Q: What does PBEsol ΔSCF on r2SCAN+rVV10 geometries give for a surface Ti atom (bonded to 5 O, and to Br of the adsorbate; 1.6 Å below the adsorbate-free surface's top heavy atom; one of 4 alike) beside intact adsorbed HfBr4 on TiO$_2$(001) (anatase, hydroxylated, terminal OH at 4.7 nm⁻²) (0.78 nm⁻² coverage) (remark: its lab check passed, but had no case like this; the real surface's full reconstruction is left out; its calibration, in a metal, may not carry over; less sure, as electrons probably drifted into a level that the hole pulls down; less sure for a transition metal in a compound)?
A: The binding energy E$_b$ of the titanium 2p3/2 level with respect to the vacuum level of the surface without adsorbates (calibrated to one measured line) is 462.56 eV.

Task: estimate the DD-r2SCAN result for the $\mathrm{Hf_{Si}}$–$\mathrm{P_{Si}}$ pair in α-quartz silica (No. 154) (lowest formation energy configuration for each q) (remark: not checked against measurements).
Answer: minimum principal component of the elastic dipole tensor, charge state +1, Fermi level at the valence band maximum (positive for expansion) -4.0 eV, intermediate principal component of the defect elastic dipole in charge state +1, Fermi energy at the valence-band maximum, positive for a defect that expands the host 3.3 eV and largest principal elastic dipole component, q = +1, Fermi level referenced to and set at the VBM (positive sign for lattice dilation) 9.3 eV

Q: What does r2SCAN+rVV10 give for a surface Hf atom (bonded to 6 O, and to Br of the adsorbate; 1.9 Å below the adsorbate-free surface's top heavy atom) beside intact adsorbed Br2 on ($\bar{1}$11)-oriented monoclinic HfO$_2$ after surface hydroxylation (2.3 × 10¹⁴ terminal and 2.3 × 10¹⁴ bridging OH groups/cm²) (0.76 nm⁻² coverage)?
A: The shortest Hf-O bond distance is 2.01 Å, the max. Hf-O bond distance is 2.25 Å and the substrate–adsorbate bond distance d(Hf–Br) is 3.20 Å.

Q: What does PBEsol on rescaled r2SCAN geometries give for (111) cleavage with Bi replacing Cu atoms at the fracture plane in copper (No. 225) (1 Bi per 3 primitive in-plane unit cells (planar density 6.03 × 10¹⁴ cm⁻²), electrically neutral cell, fracture plane between layers initially 2.06 Å apart) (remark: not checked against measurements; the guests by themselves already part the crystal)?
A: The change in unrelaxed cleavage energy per Bi atom with respect to the pristine crystal is -2.18 eV, the rigid-block cohesive strength estimated at the separation of maximum traction in r2SCAN is 7.52 GPa and the relative change in cohesive strength vs. the pure crystal (estimated at the r2SCAN peak-stress separation) is -68.3 %.

Task: estimate the RPBE//rev-vdW-DF2 result for SiH$_3$CH$_3$* → SiH$_2$CH$_3$* + H* on Cl-precovered, Si-terminated NiSi$_2$(111) (9.5 Cl/nm²) (A = 1.15 nm²) (remark: the surface itself rearranges; the layer rearranges into a higher form than its reference, and a lower one may exist; the reactant is unbound in this method, so this means little).
Answer: activation energy (E$_a$) relative to the adsorbed reactant state 2.65 eV

Q: What does r²SCAN give for one nitrogen atom introduced into the amorphous Ti$_{35}$Si$_{22}$N$_{43}$ structure (averaged over cells) (remark: not checked against measurements; a most stable site has a host atom moved to another place, and a lower one may have been missed; exchange with the host's own atoms wasn't searched, and may be easier; a learned potential made the glass)?
A: The zero-point correction to the activation energy of diffusion is -0.04 eV.

Task: estimate the r²SCAN result for the $\mathrm{Be_{Ga}}$–$\mathrm{S_{As}}$ pair in gallium arsenide (defect charge 0, point group C3v).
Answer: defect bond length d_Be-S from a single-k-point calculation in the 64-site supercell 2.297 Å and total spin magnetic moment 0 μB

Q: What does RPBE on r2SCAN geometries give for Sb at an Ta site in a-Ru$_{37}$Ta$_{37}$N$_{26}$ (site-averaged) (remark: not checked against measurements; a learned potential made the glass; some hops end in hardly any well; only 2 sites gave a value; sites were chosen for an easy hop of the host's atom)?
A: The barrier to jump into a neighbouring Ta vacancy is 0.73 eV.